DFT results

Crystal & Space group & Case & Method & Remark & Result \\
\hline
RbO$_3$ & P2$_1$/c, monoclinic & (001)-oriented surface, 7.4 Å film & EV93 & - & ionization potential 3.70 eV \\
TaMoSe4 & Pmma & P substituting for Se (next to 2 Mo and 1 Ta), 1 in 16 & DFT-r2SCAN & - & D(E) averaged from about 0.4 eV below to about 0.4 eV above E$_F$ 0.486 states/eV per atom \\
ZrTiSn & P4/nmm & - & DFT-PBEsol & without LO-TO splitting & maximum zone-center phonon frequency (no LO-TO splitting) 282 cm^-1 \\
CoPt$_2$ & I4$_1$/amd, tetragonal & (110)-oriented surface, 5.4 Å film & PET-OMat-S (machine-learned potential) & - & E$_{surf}$ 2.04 J/m2 \\